Simulation summary

We ran DFT (r2SCAN) on ordered W$_{0.75}$Mo$_{0.25}$STe in Pm, no. 6 (remark: doubtful: it includes the strain energy of another functional's geometry) and found that its ΔE$_{f}$ is -0.47 eV atom⁻¹. We ran optB86b-vdW on NiAs-type TiAs in P63/mmc and found that its near-Fermi-level density of states (DOS, window half-width ≈ 0.2 eV) is 0.827 states/eV per atom and its average Fermi velocity is 2.906 10⁵ m/s. We ran SevenNet-l3i5 (machine-learned potential) on ordered Rb$_{0.5}$Na$_{0.5}$PbBr$_{3}$ in P4/mmm, no. 123 and found that its lowest ω$_{opt}$(Γ) (< 0 if imaginary) is -54.72 cm-1. We ran HSE06@PBE on MgCdZn2O4 in P3m1 (+2% uniaxial strain along [11-20]) and found that its computed minimum direct energy gap is 1.910 eV. When Hg$_{3}$SeTe$_{2}$ in Imm2, no. 44 is calculated with SevenNet-0 (machine-learned potential), the ΔE$_{f}$ is -0.19 eV atom⁻¹. We ran WC on FeSb in P6$_{3}$/mmc, no. 194 ((0001)-layered antiferromagnetic order) and found that its magnetization M is 0.00 μ_B/atom. When Sr$_{2}$ScNbO$_{6}$ in I4/m, no. 87 is calculated with revTPSS, the ΔE$_{f}$ is -3.10 eV atom⁻¹. When ZrW3TiC5 in R3m (at 6 GPa) is calculated with DFT (PBEsol), the V/N is 10.4 Å³/atom. We ran DFT (PBE) on Ga$_{4}$C in Pm$\bar{3}$m, no. 221 and found that its ΔE$_{f}$ is 0.66 eV atom⁻¹. When CuAg$_{2}$TeS$_{3}$Br in Cm, no. 8 is calculated with DFT (PBE), the computed bandgap energy is 0.89 eV. When NiMgZn2 in P4/mmm (on the lattice of NiHgZn2) is calculated with revTPSS, the near-Fermi-level density of states (DOS, window half-width ≈ 0.2 eV) is 0.471 states/eV per atom. We ran PET-OMat-S (machine-learned potential) on Ti$_{2}$CN in P3m1, no. 156 and found that its ΔE$_{f}$ is -1.36 eV atom⁻¹.